First-principles data

Ti-Pd-Ag compound Ti₂PdAg (Fm-3m, #225) by r2SCAN meta-GGA => volume 17 Å³ per atom
Y-Au compound YAu₅ (P-62m, #189) by revTPSS => volume 19 Å³ per atom
Nb2Fe (I4/mcm) by HISS => volume 15 Å³ per atom
PtS₃Se₃Sn₂ (Cm, #8) by r2SCAN+rVV10 => volume 23 Å³ per atom
scandium sodium selenide ScNaSe₂ (R3m, #160) by MACE-MPA-0 (machine-learned potential) => volume 26 Å³ per atom
Nb₄SSe₃ (P-6m2, #187), at 15 GPa by r2SCAN meta-GGA => volume 16 Å³ per atom
nickel tungsten boride NiW₃B₄ (Cm, #8) by r2SCAN meta-GGA => volume 10 Å³ per atom
magnesium yttrium oxide MgY₃O (Pm-3m, #221) by SCAN+rVV10 => volume 22 Å³ per atom
Hf3Rh (Fm-3m) by DFT (PBEsol) => volume 18 Å³ per atom
strontium indium lead chloride SrIn₂PbCl₆ (R3, #146) by HSE06 hybrid DFT => volume 35 Å³ per atom
lithium copper indium telluride LiCuIn₂Te₄ (I-4, #82) by DFT-LDA => volume 30 Å³ per atom
Al₃PSb₂ (P3m1, #156) by DFT (PBEsol) => volume 26 Å³ per atom